Simulation summary

We ran rigid-ion Morse (force field) on cubic Mg4SiGeO8 (No. 216) and found that its polycrystalline longitudinal sound velocity is 8.729 km/s, its v_t (polycrystal) is 4.816 km/s and its θ_D from the mean sound velocity is 740.6 K.
We ran HSE06 on tetragonal In3NaP2S2 (No. 115) and found that its E_form is -0.7 eV per atom.